DFT results

Task: estimate the r2SCAN+rVV10 result for ZrAg₂Cl₆ [P4₂/mnm, #136] (face: (0 0 1)).
Answer: share of the equilibrium shape on {001} 3 %